When Al₂GaP₃(112̄0) surface (space group P3m1) (7.7 Å thick layer) is calculated with DFT-PBEsol, the conduction band minimum below the vacuum level is 4.41 eV.

When GaInO₃(0001) surface (space group R3̄) (9.4 Å thick layer) is calculated with DFT-PBEsol, the conduction band minimum below the vacuum level is 4.51 eV.